zinc-blende CdTe [F-43m], F on Te's site next to a vacancy of Cd, in its lowest form at each charge by HSE06 hybrid DFT (remark: not checked against measurements) -> transition level above valence band (+1/-1) 0.35 eV, pressure coefficient of the transition level's height above the valence band (+1/-1) -80 meV/GPa, pressure coefficient of the transition level's depth below the conduction band (+1/-1) 166 meV/GPa